* Pt5InAs (space group P4/mmm): DFT-r2SCAN average DOS within approximately ±0.2 eV of the Fermi level 0.160 states/eV per atom
* Ba2NbTiO6 (space group P4/mmm): DFT-PBEsol average DOS within approximately ±0.2 eV of the Fermi level 0.216 states/eV per atom
* Ag2BiSbO6 (space group R3): DFT (LDA) lattice parameter a 5.560 Å, unit-cell edge length c 15.01 Å, crystal density 7.963 g cm⁻³, mean nearest-neighbor separation 2.074 Å
* Fe2GaO4 (space group Imma), +0.5% (100) biaxial strain: DFT-PBEsol calculated band gap 0.00 eV